Computed values

Rb2CuCrS4 (space group Fddd) by r²SCAN+rVV10 → μ_0M_s 0.057 T, P(E_F) 100 %